formula & space group & method & closest U–Br contact distance [Å] & closest Ga–Br contact distance [Å] & closest Sr–Br contact distance [Å] \\
\hline
SrGa₂UBr₈ & P2/m & r2SCAN+U & 2.72 & 2.86 & 3.04 \\